First-principles data

Compound & Symmetry & System & Method & Remark & Result \\
\hline
ScSi4B18C & C2/m & at 600 K & r2SCAN & - & lattice thermal conductivity 6.9 W/(m K); isotopically pure lattice thermal conductivity 7.2 W/(m K); lattice thermal conductivity in 100 nm grains 4.9 W/(m K); lattice thermal diffusivity 2.0 mm²/s; isochoric heat capacity 3.53 MJ/(m³ K); heat capacity weighted anharmonic linewidth percent of frequency 1.1 \\
SrMgO2 & Pnma, orthorhombic & temperature: 300 K & r2SCAN & - & lattice thermal conductivity within one 100 nm grain (a) 4.9 W/(m K); lattice thermal conductivity within one 100 nm grain (b) 7.4 W/(m K); lattice thermal conductivity within one 100 nm grain (c) 3.5 W/(m K) \\
AgMgInF6 & P42nm, tetragonal & electrons & HSE06+SOC & - & Seebeck coefficient at 900 K (doping 1e+18 per cm³) -554 μV/K; Seebeck coefficient at 900 K (doping 1e+19 per cm³) -357 μV/K; Seebeck coefficient at 900 K (doping 1e+20 per cm³) -172 μV/K \\
Ca2ZrS4 & Pbam, orthorhombic & - & r2SCAN & - & rms displacement along one axis at 298 K (Ca) 0.111 Å; rms displacement along one axis at 298 K (Zr) 0.105 Å; rms displacement along one axis at 298 K (S) 0.093 Å \\
LaNiIn4 & Cmcm, orthorhombic & - & r2SCAN & - & mean phonon frequency (La) 97 cm-1; mean phonon frequency (Ni) 159 cm-1; mean phonon frequency (In) 103 cm-1 \\
GeTeSe & P1 & - & r2SCAN+rVV10 & - & highest phonon frequency 297 cm-1; highest longitudinal phonon frequency at gamma 296 cm-1; mean phonon frequency 137 cm-1; Debye temperature of the mean phonon frequency 262 K; widest phonon gap 23 cm-1; zero point energy 25.4 meV/atom \\
α-PbO2-type MgF2 & - & electrons & r2SCAN+SOC & - & Seebeck coefficient at 600 K (doping 1e+18 per cm³) -502 μV/K; Seebeck coefficient at 600 K (doping 1e+19 per cm³) -306 μV/K; Seebeck coefficient at 600 K (doping 1e+20 per cm³) -130 μV/K \\
ZrNbO4F & P2221, orthorhombic & holes & r2SCAN+SOC & - & Seebeck coefficient at 900 K (doping 1e+18 per cm³) 802 μV/K; Seebeck coefficient at 900 K (doping 1e+19 per cm³) 604 μV/K; Seebeck coefficient at 900 K (doping 1e+20 per cm³) 407 μV/K; Seebeck coefficient at 900 K (doping 1e+21 per cm³) 216 μV/K \\
NaSi & C2/c & at 300 K & r2SCAN & - & lattice thermal conductivity within one 100 nm grain (a) 0.69 W/(m K); lattice thermal conductivity within one 100 nm grain (b) 0.57 W/(m K); lattice thermal conductivity within one 100 nm grain (c) 0.67 W/(m K) \\
ScNbSi2O8 & I-4m2, tetragonal & - & r2SCAN & signs depend on the cell's orientation & piezoelectric strain coefficient (d15) 5.7 pC/N; piezoelectric strain coefficient (d31) 0.9 pC/N \\
BaMg(CO3)2 & R-3c & holes & HSE06+SOC & - & Seebeck coefficient at 900 K (doping 1e+18 per cm³) 770 μV/K; Seebeck coefficient at 900 K (doping 1e+19 per cm³) 571 μV/K; Seebeck coefficient at 900 K (doping 1e+20 per cm³) 374 μV/K; Seebeck coefficient at 900 K (doping 1e+21 per cm³) 186 μV/K \\
Sr4OBr6 & P63mc, hexagonal & - & r2SCAN & - & powder d 0.26 pm/V; largest d with pump and harmonic polarised alike 0.32 pm/V; Miller ratio 0.021 pm/V \\
Li2SrGeS4 & I-42m, tetragonal & S 2p3/2 core level & HSE06 & - & binding energy from the valence band top 160.01 eV \\
Ba2HOAt & C2/m & at 600 K & r2SCAN+rVV10 & - & lattice thermal conductivity 0.72 W/(m K); isotopically pure lattice thermal conductivity 0.72 W/(m K); lattice thermal conductivity in 100 nm grains 0.65 W/(m K); lattice thermal diffusivity 0.54 mm²/s; isochoric heat capacity 1.34 MJ/(m³ K); heat capacity weighted anharmonic linewidth percent of frequency 6.1 \\
SrAu3In3 & Pmmn, orthorhombic & - & r2SCAN & - & compliances at 0 K (S11) 13.5 1/TPa; compliances at 0 K (S22) 20.0 1/TPa; compliances at 0 K (S33) 11.9 1/TPa; compliances at 0 K (S12) -7.59 1/TPa; compliances at 0 K (S13) -1.99 1/TPa; compliances at 0 K (S23) -6.10 1/TPa \\
Ga2SnO4 & Ama2, orthorhombic & - & r2SCAN & - & formation energy -1.82 eV/atom \\